Calculated properties

According to r2SCAN+rVV10, the reaction Si-CH3 + HBr → Si-Br + CH4 of one molecule with one Si-CH3 bond in non-crystalline SiC hydrogenated to 42 at.% H (cell formula Si₄₀C₄₄H₆₀) (at one 1.89 Å bond picked as typical, with the attacked Si bonded to 4 C, and the leaving C to 3 H and 1 Si at angles of 111°, 111° and 112° to the bond, at the transition state) (remark: the glass is a bond-switching model) has an imaginary vibrational frequency with the remaining glass atoms frozen of 323 1/cm, an interatomic distance from the attacked Si center to the leaving-group C of 2.11 angstrom, a Si–Br distance (attacked atom to the molecule's Br) of 3.75 angstrom, a distance between the Br of the molecule and the transferred H of 1.90 angstrom and a d(C_leaving–H_transferred) of 1.22 angstrom.
According to r2SCAN+rVV10, the reaction Ge-Se + NH3 → Ge-NH2 + H-Se of one molecule with one Ge-Se bond in non-crystalline GeSe₂ (at one 2.35 Å bond picked as typical, with the attacked Ge bonded to 4 Se, and the leaving Se to 2 Ge at an angle of 107° to the bond, at the transition state) (remark: a learned potential made the glass; the highest of 2 saddles) has an imaginary vibrational frequency with the remaining glass atoms frozen of 383 1/cm, an interatomic distance from the attacked Ge center to the leaving-group Se of 3.54 angstrom, a Ge–N distance (attacked atom to the molecule's N) of 1.89 angstrom, a distance between the N of the molecule and the transferred H of 1.54 angstrom and a d(Se_leaving–H_transferred) of 1.58 angstrom.
At the r2SCAN+rVV10 level, the reaction C=C + HBr → C(Br)-CH of one molecule with one C=C bond in a-C:H network whose H atomic fraction is 36% (represented by C₉₆H₅₄) (at one 1.35 Å bond picked for a low transition state, with the attacked C bonded to 1 H and 2 C, and the double bond's other C to 1 H and 2 C at angles of 118° and 125° to the bond, at the transition state) (remark: the glass is a bond-switching model; the highest of 2 saddles) shows an imaginary vibrational frequency with the remaining glass atoms frozen of 26 1/cm, a distance from the attacked C to the double bond's other C of 1.50 Å, a C–Br distance (attacked atom to the molecule's Br) of 3.24 angstrom, a distance between the Br of the molecule and the transferred H of 3.43 angstrom and a distance from the double bond's other C to the transferred H of 1.09 Å.